Calculated properties

According to PBE, YScIn2N4 (space group Pmm2, no. 25) (uniaxial [100] strain of +1.6%) has a longest Sc bond length in the first coordination shell of 2.357 angstrom and a ⟨ε_⊥⟩ of -0.353 %.